| formula | space group | system | functional | result | measured |
|---|---|---|---|---|---|
| Pd2AcBaP2 | P21 | - | r2SCAN | mass per unit volume 7.51 g/cc; E_hull (compound itself excluded from the hull) 74 meV atom⁻¹; cohesive energy Ec 4.60 eV atom⁻¹; total DOS at the Fermi energy 0.58 per eV per atom | - |
| L21 InAu2La | - | - | PBE | mass per unit volume 11.29 g/cc; E_hull (compound itself excluded from the hull) -44 meV atom⁻¹; cohesive energy Ec 3.87 eV atom⁻¹; total DOS at the Fermi energy 0.49 per eV per atom | - |
| GdSCl | Pmmn | - | r2SCAN+rVV10 | mass per unit volume 4.61 g/cc; E_hull (compound itself excluded from the hull) 38 meV atom⁻¹; cohesive energy Ec 5.38 eV atom⁻¹ | - |
| Cu2SO4 | Fddd | - | r2SCAN | mass per unit volume 4.21 g/cc; E_hull (compound itself excluded from the hull) 73 meV atom⁻¹; cohesive energy Ec 4.13 eV atom⁻¹ | density = 3.605 g/cm³ |
| AlTl2BS4 | C2 | - | r2SCAN | mass per unit volume 4.93 g/cc; E_hull (compound itself excluded from the hull) 71 meV atom⁻¹; cohesive energy Ec 3.95 eV atom⁻¹ | - |
| Ta2Sb | P4/nmm | - | r2SCAN+rVV10 | mass per unit volume 12.78 g/cc; E_hull (compound itself excluded from the hull) 81 meV atom⁻¹; cohesive energy Ec 6.61 eV atom⁻¹; total DOS at the Fermi energy 0.40 per eV per atom | - |
| Ga4Ni3Co2 | P-31m | - | r2SCAN | mass per unit volume 8.92 g/cc; E_hull (compound itself excluded from the hull) 60 meV atom⁻¹; cohesive energy Ec 4.13 eV atom⁻¹; total DOS at the Fermi energy 0.40 per eV per atom | - |
| hexagonal ε-niobium nitride | - | - | r2SCAN | mass per unit volume 8.21 g/cc; E_hull (compound itself excluded from the hull) 246 meV atom⁻¹; cohesive energy Ec 6.70 eV atom⁻¹; total DOS at the Fermi energy 0.57 per eV per atom | NbN (NaCl type, Fm-3m): cohesive energy = 7.405 eV per atom; NbN (δ, cubic, Fm-3m): density = 8.3 g/cm³ |
| delafossite AgRhO2 | R-3m | - | r2SCAN+rVV10 | mass per unit volume 8.00 g/cc; E_hull (compound itself excluded from the hull) 10 meV atom⁻¹; cohesive energy Ec 4.41 eV atom⁻¹ | - |
| Ca3CN2S2 | C2/m | - | r2SCAN | mass per unit volume 2.47 g/cc; E_hull (compound itself excluded from the hull) 35 meV atom⁻¹; cohesive energy Ec 5.38 eV atom⁻¹ | - |
| PtLaGe | Pnma | without spin polarization | r2SCAN | mass per unit volume 10.32 g/cc; cohesive energy Ec 5.64 eV atom⁻¹; total DOS at the Fermi energy 0.756 per eV per atom | - |
| ZnCdS2 | I-42d | - | r2SCAN+rVV10 | mass per unit volume 4.57 g/cc; E_hull (compound itself excluded from the hull) 7 meV atom⁻¹; cohesive energy Ec 3.16 eV atom⁻¹ | - |